Computed values

| Formula | Symmetry | System | Functional | Remark | Result |
|---|---|---|---|---|---|
| VWN2 | R-3m | at 5 GPa | DFT-LDA | doubtful | density of states within about 0.2 eV of the Fermi level 0.774 states/eV per atom; mean Fermi velocity 3.678 10⁵ m/s |
| ordered Cd0.75Hg0.25Te | P3m1, #156 | -0.5% isotropic strain within the (0001) plane | PET-OMAD-S+D3(BJ) (machine-learned potential) | - | volume 32.9 Å³ per atom |
| BiGeSbTe4 | - | ultrathin sheet, uniaxially strained in-plane by +4%, normal to a shortest lattice vector | DFT (PBE) | - | lattice constant a 4.292 Å; lattice constant b 7.806 Å; mean distance to the nearest neighbour 3.020 Å; height between the outermost atoms 10.83 Å; shortest distance from Te to its first shell of neighbours 2.996 Å; longest distance from Te to its first shell of neighbours 3.278 Å |
| GaSnV6 | Pm-3, #200 | FM | DFT-LDA | - | magnetic moment 0.00 μB per atom |
| ordered Ta0.5Nb0.5C | R-3m, #166 | under 3 GPa | PET-OMat-S (machine-learned potential) | - | volume 11.2 Å³ per atom |
| O5TiW | Pmc2_1, #26 | [001], [010] shear strain component = +0.75% | PET-OMat-S (machine-learned potential) | - | energy relative to the unstrained cell 0.070 meV/atom; shear stress 0.110 GPa |
| Al5Co | P4/mmm, #123 | - | MACE-MPA-0 (machine-learned potential) | - | lowest optical phonon at the zone centre (negative if imaginary) 70.49 cm⁻¹ |
| SrCaTi2O6 | Amm2 | - | r2SCAN meta-GGA | - | density 4.505 g/cm³; lattice constant a 7.735 Å; lattice constant b 5.496 Å; lattice constant c 5.540 Å |
| N2WZr | P-6, #174 | - | rVV10 | - | density of states within about 0.4 eV of the Fermi level 0.161 states/eV per atom |
| ScCuZn | Cmcm | - | DFT (PBEsol) | - | density of states within about 0.2 eV of the Fermi level 0.581 states/eV per atom; shear modulus (Hill average) 43.54 GPa; Young's modulus (Hill average) 114.3 GPa; Poisson's ratio (Hill average) 0.313; longitudinal speed of sound in a polycrystal 5.102 km/s; transverse speed of sound in a polycrystal 2.661 km/s |
| MgZnO2 | R-3m | +2.25% biaxial strain in the (0001) plane, other dimensions held | rigid-ion Morse (force field) | - | energy relative to the unstrained cell 11.89 meV/atom; mean in-plane stress, positive in tension 8.629 GPa |
| Ag3F12Fe4Rb | Pm, #6 | - | r2SCAN meta-GGA | - | largest spin moment on one atom 3.690 μB |
| PtGe4Se3Te2 | R3m | - | DFT (PBEsol) | - | formation energy -0.13 eV per atom |
| SnTe4W | P-6m2, #187 | - | rev-vdW-DF2 | - | volume 28.2 Å³ per atom |
| Al4As2PSb | Pmm2, #25 | uniaxially strained by +0.8% along [100] | DFT (PBEsol) | - | calculated smallest direct gap 0.716 eV |
| NaAuF4 | I4/mcm | -1% biaxial strain in the (110) plane | DFT (PBE) | - | calculated smallest direct gap 2.044 eV |